Within HSE06 hybrid DFT, KInHf2O6 (P4/mmm) is found to have a calculated VBM–CBM gap of 1.25 eV.
Zr2PbBaO6 (Pmm2, #25) was studied in MS2 (remark: doubtful), where its hole eff. mass (directional harmonic avg.) equals 1.671 m_0.
A free-standing 2D crystal of ordered CrI0.5Br2.5 (biaxial strain ε∥ = +1%) was studied in DFT (PBEsol), where its nearest-neighbor distance averaged over all atoms equals 2.509 Å, its thickness between the outermost atoms equals 3.016 Å, its smallest first-neighbour distance of chromium equals 2.482 Å and its longest center-to-vertex distance in the Cr coordination polyhedron equals 2.674 Å.
Sn2Pd2Cu3Ag (R3m, #160) (using the AgCu3Ni2Sn2 cell parameters) was studied in DFT (PBEsol), where its nearest-neighbor distance averaged over all atoms equals 2.551 Å and its mean distance between the palladium site and the 14 closest atoms equals 2.826 Å.